mBJ predicts that rhombohedral Mg₂GaAl₃O₈ (R3m, rhombohedral) (remark: doubtful) has a harmonic mean of the directional hole effective masses of 2.658 m0.